Calculated properties

GGA-PBEsol gives H diffusion along the Σ7 (21-30)[0001] symmetric tilt grain boundary in hcp Ru (remark: the same calculation in r2SCAN missed its lab check) a segregation energy from its most stable site in bulk Ru (negative if bound) of -0.32 eV.